DFT-r2SCAN predicts that Y6SnP2S3 in C2/m has an absorption of a small sphere in water (400 to 700 nm) of 17 μm²/μm³ and an absorption of a small sphere in water (700 to 1350 nm) of 15 μm²/μm³.

DFT-r2SCAN gives barium palladium gold germanide (Ba$_3$Pd$_2$Au$_2$Ge$_4$) in Immm, #71 an absorption of a small sphere in water (400 to 700 nm) of 24 μm²/μm³ and an absorption of a small sphere in water (700 to 1350 nm) of 6.8 μm²/μm³.

DFT-r2SCAN predicts that Eu$_2$GaO$_3$F in P4/nmm, #129 has an absorption of a small sphere in water (400 to 700 nm) of 8.7 μm²/μm³ and an absorption of a small sphere in water (700 to 1350 nm) of 2.1 μm²/μm³.

DFT-r2SCAN gives Pd3Au7 in C2/m an absorption of a small sphere in water (400 to 700 nm) of 20 μm²/μm³ and an absorption of a small sphere in water (700 to 1350 nm) of 5.4 μm²/μm³.

r2SCAN+rVV10 gives yttrium sulfide (Y$_2$S) in P-3m1, #164 an absorption of a small sphere in water (400 to 700 nm) of 31 μm²/μm³ and an absorption of a small sphere in water (700 to 1350 nm) of 6.8 μm²/μm³.

r2SCAN+rVV10 predicts that La$_4$PtPS$_2$ in P2/m, #10 has an absorption of a small sphere in water (400 to 700 nm) of 11 μm²/μm³ and an absorption of a small sphere in water (700 to 1350 nm) of 15 μm²/μm³.

r2SCAN+U gives CaMnRuO6 in P312 an absorption of a small sphere in water (400 to 700 nm) of 14 μm²/μm³ and an absorption of a small sphere in water (700 to 1350 nm) of 1.6 μm²/μm³.

DFT-r2SCAN gives intermetallic Hf$_2$MnZn in P4/mmm, #123 an absorption of a small sphere in water (400 to 700 nm) of 9.6 μm²/μm³ and an absorption of a small sphere in water (700 to 1350 nm) of 4.7 μm²/μm³.

DFT-r2SCAN gives intermetallic SrAg$_2$ in Imma, #74 an absorption of a small sphere in water (400 to 700 nm) of 30 μm²/μm³ and an absorption of a small sphere in water (700 to 1350 nm) of 7.1 μm²/μm³.

DFT-r2SCAN gives Ba3Au2Ge2 in Immm an absorption of a small sphere in water (400 to 700 nm) of 18 μm²/μm³ and an absorption of a small sphere in water (700 to 1350 nm) of 9.0 μm²/μm³.

DFT-r2SCAN gives Lu2BiO2 in I4/mmm an absorption of a small sphere in water (400 to 700 nm) of 27 μm²/μm³ and an absorption of a small sphere in water (700 to 1350 nm) of 2.6 μm²/μm³.

DFT-r2SCAN predicts that intermetallic Mg$_2$RhGa$_3$ in P6$_3$/mmc, #194 has an absorption of a small sphere in water (400 to 700 nm) of 13 μm²/μm³ and an absorption of a small sphere in water (700 to 1350 nm) of 5.9 μm²/μm³.

DFT-r2SCAN predicts that SrPd$_4$SbAs$_2$ in P4/mmm, #123 has an absorption of a small sphere in water (400 to 700 nm) of 25 μm²/μm³ and an absorption of a small sphere in water (700 to 1350 nm) of 8.7 μm²/μm³.

DFT-r2SCAN gives scandium iridium boride (ScIr$_3$B$_4$) in P6$_3$/m, #176 an absorption of a small sphere in water (400 to 700 nm) of 8.0 μm²/μm³ and an absorption of a small sphere in water (700 to 1350 nm) of 3.0 μm²/μm³.

DFT-r2SCAN gives orthorhombic B1 Ir2 Zn1 in Cmcm, No. 63 an absorption of a small sphere in water (400 to 700 nm) of 14 μm²/μm³ and an absorption of a small sphere in water (700 to 1350 nm) of 8.0 μm²/μm³.

DFT-r2SCAN predicts that intermetallic TaNbNiRh in P4mm, #99 has an absorption of a small sphere in water (400 to 700 nm) of 10 μm²/μm³ and an absorption of a small sphere in water (700 to 1350 nm) of 3.9 μm²/μm³.

DFT-r2SCAN gives calcium palladium phosphide (CaPd$_2$P$_2$) in P4/nmm, #129 an absorption of a small sphere in water (400 to 700 nm) of 32 μm²/μm³ and an absorption of a small sphere in water (700 to 1350 nm) of 4.9 μm²/μm³.

DFT-r2SCAN predicts that La2NiRu in Amm2 has an absorption of a small sphere in water (400 to 700 nm) of 12 μm²/μm³ and an absorption of a small sphere in water (700 to 1350 nm) of 3.3 μm²/μm³.

DFT-r2SCAN predicts that intermetallic SrPd$_3$Ag$_9$ in C2/m, #12 has an absorption of a small sphere in water (400 to 700 nm) of 29 μm²/μm³ and an absorption of a small sphere in water (700 to 1350 nm) of 4.5 μm²/μm³.

DFT-r2SCAN gives Sc$_4$SiSe$_2$S in P2/m, #10 an absorption of a small sphere in water (400 to 700 nm) of 20 μm²/μm³ and an absorption of a small sphere in water (700 to 1350 nm) of 13 μm²/μm³.

DFT-r2SCAN gives strontium phosphide (SrP$_2$) in P2$_1$/m, #11 an absorption of a small sphere in water (400 to 700 nm) of 10 μm²/μm³ and an absorption of a small sphere in water (700 to 1350 nm) of 7.6 μm²/μm³.

DFT-r2SCAN gives intermetallic CaYRh$_2$ in Fm-3m, #225 an absorption of a small sphere in water (400 to 700 nm) of 28 μm²/μm³ and an absorption of a small sphere in water (700 to 1350 nm) of 5.5 μm²/μm³.

DFT-r2SCAN gives Ni3Ti-type HfPd$_3$ an absorption of a small sphere in water (400 to 700 nm) of 6.8 μm²/μm³ and an absorption of a small sphere in water (700 to 1350 nm) of 2.2 μm²/μm³.

DFT-r2SCAN gives Nb6Ru2Al in C2/m an absorption of a small sphere in water (400 to 700 nm) of 10 μm²/μm³ and an absorption of a small sphere in water (700 to 1350 nm) of 3.1 μm²/μm³.

r2SCAN+rVV10 predicts that La6Ru2PtCl3 in C2/m has an absorption of a small sphere in water (400 to 700 nm) of 13 μm²/μm³ and an absorption of a small sphere in water (700 to 1350 nm) of 7.6 μm²/μm³.

DFT-r2SCAN gives intermetallic ZrNiPtZn in F-43m, #216 an absorption of a small sphere in water (400 to 700 nm) of 16 μm²/μm³ and an absorption of a small sphere in water (700 to 1350 nm) of 7.8 μm²/μm³.

DFT-r2SCAN gives magnesium gallium silicide (Mg$_4$GaSi$_3$) in Pmm2, #25 an absorption of a small sphere in water (400 to 700 nm) of 7.1 μm²/μm³ and an absorption of a small sphere in water (700 to 1350 nm) of 8.3 μm²/μm³.

DFT-r2SCAN gives intermetallic Ba$_2$RhCu in Amm2, #38 an absorption of a small sphere in water (400 to 700 nm) of 18 μm²/μm³ and an absorption of a small sphere in water (700 to 1350 nm) of 6.6 μm²/μm³.

DFT-r2SCAN predicts that intermetallic Ba$_3$Zn$_4$ in Cmcm, #63 has an absorption of a small sphere in water (400 to 700 nm) of 28 μm²/μm³ and an absorption of a small sphere in water (700 to 1350 nm) of 5.5 μm²/μm³.

DFT-r2SCAN gives Sc$_6$P$_2$Te$_3$Se in C2/m, #12 an absorption of a small sphere in water (400 to 700 nm) of 13 μm²/μm³ and an absorption of a small sphere in water (700 to 1350 nm) of 12 μm²/μm³.

DFT-r2SCAN gives Y3Rh2Ga4 in C2/m an absorption of a small sphere in water (400 to 700 nm) of 20 μm²/μm³ and an absorption of a small sphere in water (700 to 1350 nm) of 5.0 μm²/μm³.

DFT-r2SCAN predicts that intermetallic TaNb$_{14}$Mo in P4/mmm, #123 has an absorption of a small sphere in water (400 to 700 nm) of 12 μm²/μm³ and an absorption of a small sphere in water (700 to 1350 nm) of 4.7 μm²/μm³.